Computed values

Formula & Space group & Case & Theory & Remark & Result & measured \\
\hline
In2TaPO8 & Cmmm, #65 & at p = 6 GPa & r2SCAN & - & directional harmonic mean hole mass ⟨1/mh*⟩⁻¹ 2.063 m0 & - \\
NiAg5In4 & C2/m, #12 & - & r²SCAN+rVV10 & - & computed Eg 0.0 eV & - \\
C6H16ClIN2Zn & C2/c, #15 & - & LDA & - & computed minimum vertical band gap 4.540 eV & - \\
In3Al2Sb4As & Imm2 & - & mBEEF & - & ΔHf -0.3 eV/atom & - \\
CdHfF6 & P4/mmm, #123 & - & PBEsol & doubtful: the smearing may have much effect on the result & 589 nm reflectivity 3.030 %; index of refraction at 589 nm 1.421; 589 nm extinction coefficient 0.002 & - \\
Ba2IrZnSe6 & Fm-3m, #225 & - & r2SCAN & - & density of states within about 0.2 eV of the Fermi energy 1.470 states/eV per atom & - \\
MnPt2Ni3 & Pmmm, #47 & at p = 4 GPa & r2SCAN & - & magnetization M 1.1 μB per atom & - \\
AuAgCl6 & P312 & at 1.5 GPa & GLLB-SC & - & computed minimum vertical band gap 0.927 eV & - \\
Ta4Mo & I4/m, #87 & - & PBEsol+DMFT & - & long-time d-shell moment in the paramagnet (maximum over sites) 0.086 μ_B; highest instantaneous on-site magnetic moment of the d electrons 1.701 μ_B; quasiparticle mass enhancement 1.011 & - \\
MnCr2SiSe6 & R3 & -1% biaxial strain in the (0001) plane & MS-PBEl & - & highest spin moment of any atom 4.346 μ_B & - \\
orthorhombic BaSi2 & Pnma, #62 & +1.5% equibiaxial strain in (010) & HSE06 & - & computed Eg 1.4 eV & unstrained BaSi2 (orthorhombic, BaSi2 type, Pnma): band gap = 1.3 eV (300 K, indirect; one of two listed values) \\
HfTiCu & Cmmm, #65 & - & optB88-vdW & doubtful: it includes the strain energy of another functional's geometry & ΔHf -0.1 eV/atom & - \\
MgPd3Cu2 & P-3m1 & +4.5% biaxial strain in the (10-10) plane & rSCAN & - & E_strain 33.81 meV/atom; mean in-plane normal stress in the tension-positive convention 8.154 GPa & - \\
Rb4AuH3 & Fmmm & - & SevenNet-0 (machine-learned potential) & without LO-TO splitting & highest-frequency Γ mode without LO–TO splitting 542 cm^-1 & - \\
ZnHfNbC & P2/m, #10 & - & MACE-MPA-0 (machine-learned potential) & - & lowest optical-branch frequency at the BZ center (negative for an imaginary mode) 84.00 cm^-1 & - \\
KAlSe2 & I-42d, #122 & at p = 2 GPa & WC & - & V/N 26 Å³/atom & - \\
CaYCu2Ga & Imm2, #44 & - & PBEsol & without LO-TO splitting & highest-frequency Γ mode without LO–TO splitting 210 cm^-1 & - \\
Ag3VSSe3 & R3m & - & PET-OMat-S+D3(BJ) (machine-learned potential) & - & bulk modulus 24 GPa & - \\
VRhTe & F-43m, #216 & - & WC & - & V/N 19 Å³/atom & - \\
Ca2AuP & R3m & - & PET-OMat-S (machine-learned potential) & - & V/N 27 Å³/atom & - \\
NbMo2SiC4 & P3m1, #156 & ordered P3m1 structure with 40% unlike-atom pairs & PBEsol & - & V/N 12 Å³/atom & - \\
bcc W & - & under uniaxial strain of -2.25% in the [111] direction & WC & - & density of states within about 0.2 eV of the Fermi energy 0.461 states/eV per atom; average Fermi velocity 8.088 10⁵ m/s; applied uniaxial stress (σ > 0 for tension) -9.985 GPa & - \\
LaY2Co2B2O3 & I4/mmm, #139 & -0.5% equibiaxial strain in (001) & rMS-RPBEl & - & density of states within about 0.2 eV of the Fermi energy 0.289 states/eV per atom & - \\
PdCo2Pt5Ni2 & P2/m, #10 & uniaxial strain ∥ [100]: +2%, transverse dimensions constant & PET-OMat-S (machine-learned potential) & - & E_strain 5.205 meV/atom; applied uniaxial stress (σ > 0 for tension) 5.859 GPa & - \\